First-principles data

compound, symmetry, theory, mean atomic volume [Å³/atom]
CuIn, Pnma, r²SCAN, 17.4
Cd15MgSe32Zn16, I-4m2, HSEsol, 24.9
GaGeO3, P-31m, r²SCAN, 12.5
Ga9Li3Zn2, Immm, r²SCAN, 17.0